GGA-PBEsol gives Au<sub>4</sub>S<sub>6</sub>SiSn (space group Cm) a lowest ω<sub>opt</sub>(Γ) (< 0 if imaginary) of 29.32 cm⁻¹.
r2SCAN meta-GGA predicts that BaSrCu2Ga2 (space group P-3m1) (on the lattice of BaSrPd2Ga2) has an electronic DOS in a window of about ±0.2 eV centered on the Fermi energy of 0.920 states/eV per atom, an orientationally averaged unscreened plasma frequency of 4.675 eV, an ab-plane unscreened plasma frequency of 5.209 eV, a ρ × λ (directional average) of 13.09 10⁻¹⁶ Ω m², a ρλ perpendicular to the c-axis of 11.24 10⁻¹⁶ Ω m² and an out-of-plane (c-axis) ρλ product of 19.54 10⁻¹⁶ Ω m².
rVV10 gives CrSe<sub>2</sub> (space group Cmcm) a V/N of 20.0 Å3/atom.
SevenNet-l3i5 (machine-learned potential) predicts that Ga<sub>4</sub>TiV<sub>2</sub> (space group I4/mmm) has a bulk modulus K of 127 GPa.